compound & space group & system & expt. & method & remark & result \\
\hline
CrVBr$_6$ & - & 2D slab & - & PBE & - & work function 5.54 eV \\
CaSrO$_2$(11$\bar{2}$0) & P$\bar{6}$m2 & slab thickness = 3.4 Å & - & HSE06+D3(BJ) & - & electron affinity 1.06 eV \\
Sb$_3$Ga$_3$P$_2$As$_4$ & Cm & - & - & PBE & - & E$_{form}$ -0.08 eV atom⁻¹ \\
HfO$_2$ & - & (100) thin film, thickness ≈ 7 Å, S substituted for the outermost O & - & r²SCAN & - & work function 4.15 eV \\
Na2HCl & R-3m & Se substituting for Cl, under -0.8% of biaxial strain in the (0001) plane ({111} on the underlying cubic axes), 1 in 7 & - & PET-OMat-S+D3(BJ) (machine-learned potential) & - & substitutional energy 3.22 eV \\
1T-SnSe$_2$ & P$\bar{3}$m1 & 2D slab, 2L & SnSe2 (P-3m1): electron affinity 5.18 eV (n-type) & r2SCAN+rVV10 & - & electron affinity 5.34 eV \\
PtIrMn$_2$ & C2/m & - & - & PBEsol & not the ground state & magnetic moment per atom 0.75 μB per atom \\
TaZrC$_2$(110) & P4/mmm & slab thickness = 6.9 Å & - & LDA & doubtful: it includes the strain energy of another functional's geometry & specific surface energy 1.83 J/m² \\
PbSnCo$_2$Nb$_2$ & P$\bar{4}$m2 & - & - & PBEsol & - & NbCoSn–NbCoPb mixing energy (F$\bar{4}$3m endmembers as reference) 1.059 meV per atom \\
InScY$_2$N$_4$ & R3m & - & - & PET-MAD-S 1.6+D3(BJ) (machine-learned potential) & - & elastic stiffness constant C$_{44}$ 95.89 GPa; Poisson's ratio from the Hill-averaged bulk and shear moduli 0.236 \\
Sn$_2$Sr$_3$O$_7$ & Cmcm & Sb incorporated on the Sn sublattice (Sb$_{\mathrm{Sn}}$), 1 in every 4 substituted & - & BLYP & - & substitutional energy 1.17 eV \\
CsCNS & Pnma & - & - & rev-vdW-DF2 & - & calculated min. direct gap 4.433 eV \\
ZrHfN$_2$ & P4/mmm & Mo incorporated on the Hf sublattice (Mo$_{\mathrm{Hf}}$), 1 in every 8 substituted & - & PBE & - & a-axis length 3.221 Å; c lattice constant 4.554 Å; mean dopant–neighbour distance over the 6 closest atoms 2.321 Å; relative change in volume per atom -0.729 % \\
NbTaAsP & Imm2 & - & - & rev-vdW-DF2 & - & N(E) within ~0.4 eV of E$_F$ 0.234 states/eV per atom \\
AlMg$_4$Sb(11$\bar{2}$0) & R$\bar{3}$m & slab thickness = 9.4 Å & - & SevenNet-0 (machine-learned potential) & - & specific surface energy 0.47 J/m² \\
PbSnBa$_2$O$_6$ & - & (100) thin film, ca. 9 Å thick & - & HSEsol & - & calculated bandgap 1.70 eV \\